{"formula": "rocksalt CdO", "case": "-4.5% uniaxial strain along [001], other dimensions held", "xc": "r²SCAN", "remark": "doubtful: the gap is so narrow that the bands may be crossed or inverted", "calculated band gap [eV]": 0.07, "observed": "unstrained CdO (Fm-3m): optical gap 2.1 eV (mostly optical gaps, may exceed electronic gap)"}
{"formula": "BaCuBiS₃", "sg": "P2₁/m", "xc": "GW (G₀W₀@r2SCAN)", "calculated band gap [eV]": 1.49}
{"formula": "FeCoMn2", "sg": "Pmmm", "case": "on the lattice of FeCoPt2", "xc": "GGA-PBEsol", "calculated band gap [eV]": 0.00}
{"formula": "MnPd₂Zn", "sg": "Fm3̄m", "xc": "LDA", "calculated band gap [eV]": 0.00}